[r²SCAN+D3(BJ)] Zr2NbPtS8 in Imm2: density of states within about 0.4 eV of the Fermi level = 0.384 states/eV per atom
[DFT (LDA)] MgSi2O5 in Cmcm, orthorhombic, cell parameters taken from MgTi2O5: theoretical smallest direct gap = 3.025 eV
[DFT (LDA)] CaSnF6 in Fm-3m, cubic (remark: doubtful: it includes the strain energy of another functional's geometry): energy of formation = -3.3 eV/atom
[MACE-MPA-0 (machine-learned potential)] RbSrSb in P63/mmc, hexagonal (remark: without LO-TO splitting): top optical phonon = 111 cm-1
[DFT-r2SCAN] Mg2Sc2MnS6 in C2/m, monoclinic: volume = 19 Å³/atom
[PET-OMat-S (machine-learned potential)] VSnS4 in I-4, tetragonal: elastic constant C44 = 9.61 GPa, Poisson's ratio (Hill average) = 0.214, longitudinal speed of sound in a polycrystal = 2.464 km/s, transverse speed of sound in a polycrystal = 1.486 km/s, elastic Debye temperature = 160.4 K
[SevenNet-0 (machine-learned potential)] SrBiPO6 in P312, trigonal: volume = 14 Å³/atom
[DFT (LDA)] VWSiC3 in P3m1, trigonal (remark: doubtful: it includes the strain energy of another functional's geometry): energy of formation = 0.2 eV/atom
[DFT-HSE06] Sr2SbI in R-3m, rhombohedral: theoretical smallest direct gap = 2.082 eV, hole mass (harmonic mean over directions) = 0.535 m_e, shear modulus (Hill average) = 13.43 GPa, Young's modulus (Hill average) = 33.71 GPa, elastic constant C11 = 46.78 GPa, elastic constant C12 = 15.07 GPa
[DFT-r2SCAN] Rb2HgRuF6 in Fm-3m, cubic: density = 4.626 g/cm³, mean distance to the nearest neighbour = 2.305 Å, lattice constant a = 9.444 Å, mean distance from the Hg site to its 6 nearest neighbours = 2.790 Å
[DFT-r2SCAN] KInBr3 in R-3, rhombohedral: volume = 36 Å³/atom
[HISS] Ca2V3O8 in C2/m, monoclinic, (001) in-plane biaxial strain of -0.75%: theoretical band gap = 3.7 eV
[MS-PBEl] Ba3CaRh2O8 in P-3m1, trigonal: net moment = 0.1 μB/atom
[DFT-r2SCAN] CsCr5Te8 in C2/m, monoclinic, at p = 0.5 GPa: density of states within about 0.4 eV of the Fermi level = 0.230 states/eV per atom, spin polarisation near the Fermi level = 78.37 %, largest spin moment on one atom = 3.381 μB
[TASK] TlCrF6 in R-3, rhombohedral: largest spin moment on one atom = 2.976 μB
[DFT-r2SCAN] InGaAl5P7 in R3m, rhombohedral, (0001) in-plane biaxial strain of +2%: volume = 22 Å³/atom